At the LDA level, L10 NiFe in P4/mmm, No. 123 (+2% (110) biaxial strain) shows a theoretical band gap of 0.00 eV.
At the HSE06 level, a sheet of CaCl2 (-1.2% equibiaxial in-plane strain) shows a theoretical band gap of 7.35 eV.
Experimentally, LiCl (Fm-3m) has a band gap of 9.4 eV (NaCl structure). At the GW (G0W0 from PBE) level, rock-salt LiCl in Fm-3m, No. 225 shows a theoretical band gap of 9.08 eV.
At the PBE level, Ti2MoN3 in Immm, No. 71 shows a theoretical band gap of 0.00 eV.
According to PBE0@PBE, BaSrZr2O6 in P4/mmm, No. 123 (+1.2% (001) biaxial strain) has a theoretical band gap of 5.72 eV.
At the r2SCAN level, BiFeO3 in Pm-3m shows a theoretical band gap of 0.00 eV.
At the PBE level, L10 VIr in P4/mmm (+0.75% biaxial strain in the (001) plane) shows a theoretical band gap of 0.00 eV.
According to AM05, NbW in P4/mmm, No. 123 has a theoretical band gap of 0.00 eV.